First-principles data

spinel MgCo2O4, (100) surface plane, nonmagnetic calculation
functional: r²SCAN
surface energy per unit area: 1.6 J m⁻²

SrGa2Sb2 (space group P2/m), (210) surface plane
functional: r²SCAN
surface energy per unit area: 0.4 J m⁻²